Compound	Space group	Method	Result
Sc2Si	Cmcm	r²SCAN	density 3.18 g/cm³; energy above competing phases 96 meV/atom; cohesive energy 4.86 eV/atom; states at Fermi level 0.36 per eV per atom
Ce3VO6	R-3	r²SCAN+U	density 6.22 g/cm³; energy above competing phases 60 meV/atom; states at Fermi level 1.06 per eV per atom
MgIr<sub>7</sub>	Fm-3m, cubic	r²SCAN	density 19.95 g/cm³; energy above competing phases -15 meV/atom; cohesive energy 6.60 eV/atom; states at Fermi level 0.73 per eV per atom
A-site-ordered perovskite Mn4Cu3PrO12	-	r²SCAN	density 6.39 g/cm³; energy above competing phases -3 meV/atom; states at Fermi level 0.20 per eV per atom